Simulation summary

LiMgBO₃ (space group P-1) by r²SCAN → me* 0.52 m0
Hf2GeN4 (space group I-42d), +2.4% uniaxial strain along [001] by r²SCAN → volume 13 Å^3/atom
Ba₃Mg₂As₄ (space group C2/m) by GGA-PBEsol → bulk modulus K 43 GPa
ZnAgCu (space group I4mm) by r²SCAN → average DOS within approximately ±0.2 eV of the Fermi level 0.245 states/eV per atom, directionally averaged bare plasma frequency 8.964 eV, basal-plane Drude plasma energy ħω_p 9.334 eV, unscreened plasma frequency along c 8.174 eV, ρ × λ (directional average) 8.016 10⁻¹⁶ Ω m², resistivity–mean free path product in the basal plane 7.429 10⁻¹⁶ Ω m²